Simulation summary

Calculations on Y8GeP3Te3 [R-3m] with r2SCAN+rVV10 yield a 450 nm reflectance of 30 %, a 550 nm reflectance of 27 %, a 633 nm reflectance of 28 % and a 650 nm reflectance of 27 %.
Calculations on BaIrAuSb2 [P4/nmm] with r2SCAN+rVV10 yield a 450 nm reflectance of 40 %, a 550 nm reflectance of 43 %, a 633 nm reflectance of 45 % and a 650 nm reflectance of 46 %.
With DFT (r2SCAN), we obtain for B2 ScCd a 450 nm reflectance of 43 %, a 550 nm reflectance of 48 %, a 633 nm reflectance of 49 % and a 650 nm reflectance of 50 %.
With r2SCAN+rVV10, we obtain for Ba2SrYS4 [P2/m] a 450 nm reflectance of 12 %, a 550 nm reflectance of 7 %, a 633 nm reflectance of 4 % and a 650 nm reflectance of 3 %.